Calculated properties

Crystal	System	Theory	Remark	Ground-state 2S + 1 value
gaseous AlMePh⁻	anion of: methyl(phenyl)aluminium	ωB97M-V//ωB97X-D3(BJ)	-	1
gaseous ScI2⁻	anion of: scandium diiodide	ωB97M-V//ωB97X-D3(BJ)	spin-contaminated	1